DFT results

HSE06 predicts that Ti3Mo2Zn(101) (#123) (9.0 Å film) (remark: doubtful: the average over energy may be far from the value at the Fermi level itself, and can even change the other way) has a density of states within about 0.2 eV of the Fermi level of 0.729 states/eV per atom.

SOGGA predicts that a thin (001)-oriented layer of VMo (about 12 Å thick ({100} on the underlying cubic axes)) has a density of states within about 0.2 eV of the Fermi level of 1.274 states/eV per atom.

PBEsol predicts that RuRh8(100) (#139) (12.0 Å film) has a density of states within about 0.2 eV of the Fermi level of 1.384 states/eV per atom.

PBEsol gives Hf5Fe4Zn (P4/mmm) (remark: doubtful) a density of states within about 0.2 eV of the Fermi level of 0.473 states/eV per atom.

r2SCAN+SOC gives the (100) surface of ZrAg5 (C2/m) (13.1 Å film) a density of states within about 0.2 eV of the Fermi level of 0.527 states/eV per atom.

HSEsol predicts that Zr4NbPd3(110) (#123) (12.0 Å film) has a density of states within about 0.2 eV of the Fermi level of 0.872 states/eV per atom.

rMS-RPBEl predicts that VNiGa (P63/mmc) has a density of states within about 0.2 eV of the Fermi level of 0.979 states/eV per atom.

r²SCAN gives Fe3Pt2Pd(001) (#10) (13.0 Å film) a density of states within about 0.2 eV of the Fermi level of 0.662 states/eV per atom, a spin polarisation near the Fermi level of -57.44 % and a largest spin moment on one atom of 3.277 μB.

r²SCAN predicts that Ca2IrZn6(0001) (#164) (6.0 Å film) (remark: doubtful) has a density of states within about 0.2 eV of the Fermi level of 0.538 states/eV per atom.

optB88-vdW predicts that the (10-10) surface of Hf6Sn2Ge (P-62m) (19.6 Å film) has a density of states within about 0.2 eV of the Fermi level of 0.642 states/eV per atom.

r2SCAN+SOC predicts that the (010) surface of HfRh6Al5 (Cmmm) (18.9 Å film) has a density of states within about 0.2 eV of the Fermi level of 0.423 states/eV per atom.

PBEsol predicts that the (10-11) surface of Co4Pd (P-3m1) (8.8 Å film) has a density of states within about 0.2 eV of the Fermi level of 1.045 states/eV per atom, a spin polarisation near the Fermi level of -70.65 % and a largest spin moment on one atom of 1.925 μB.

HSE06 predicts that BaPdSiGe2(100) (#107) (9.0 Å film) has a density of states within about 0.2 eV of the Fermi level of 0.354 states/eV per atom.

HSE06 gives a two-dimensional (2D) nanosheet of CoTe (#129) (1 layer) a density of states within about 0.2 eV of the Fermi level of 0.995 states/eV per atom.

mBEEF predicts that TiNb2Mo(110) (#216) (4.5 Å film) has a density of states within about 0.2 eV of the Fermi level of 1.433 states/eV per atom.

HSE06 gives the (001) surface of Au3Cu2 (Immm) (7.5 Å film) a density of states within about 0.2 eV of the Fermi level of 0.210 states/eV per atom.